{"formula": "rhombohedral BiO₆PbScSr", "sg": "R3", "xc": "DFT (LDA)", "remark": "doubtful: it includes the strain energy of another functional's geometry", "mixing enthalpy with respect to R-3 Sr₂ScBiO₆ and R-3 Pb₂ScBiO₆ [meV/atom]": -2.579}